VGa2 (P6222, #180); WC (remark: doubtful: it includes the strain energy of another functional's geometry); ΔE_f: -0.04 eV per atom
Pb5C4Ge (R3m, #160); rev-vdW-DF2; density of states within about 0.2 eV of the Fermi energy: 0.201 states/eV per atom
PtPdIr2Si4 (Pm, #6); PET-OMat-S (machine-learned potential) (remark: without LO-TO splitting); highest phonon wavenumber at q = 0 (without LO–TO splitting): 422 1/cm
face-centered cubic Au; revTPSS; bulk modulus K: 176 GPa [lab value: bulk modulus = 173.2 GPa (300 K)]